Formula  System  Theory  Length of the newly formed Rh–O bond in the first product [Å]  Mayer bond order of the new Rh-O bond in the first product  Hirshfeld charge of Rh in the first product [e]  new H–C bond length in the second product [Å]  Mayer bond order of the second product's new hydrogen–carbon bond
vapor-phase protonolysis Rh(C5H4Et)(CO)2 + CH$_{3}$OH → Rh(CH$_{3}$O)(CO)$_{2}$ + C5H5Et  EtCpH: 1-ethylcyclopentadiene  ωB97X-D3(BJ)  1.88  0.69  0.31  1.11  0.92
gas-phase protolysis RhCp(CO)2 + CH3C(O)OH → Rh(CH3C(O)O)(CO)2 + CpH  -  ωB97X-D3(BJ)  2.09  0.86  0.27  1.11  0.92